Within GGA-PBEsol, LaGa2N3 in P-3m1 is found to have a polycrystalline shear modulus in the Voigt-Reuss-Hill approximation of 37.70 GPa, a polycrystalline Young's modulus (Hill) of 104.9 GPa, an elastic stiffness coefficient c11 of 223.6 GPa, an elastic stiffness coefficient c12 of 127.9 GPa, an elastic stiffness coefficient c13 of 106.1 GPa and an elastic stiffness coefficient c33 of 344.1 GPa.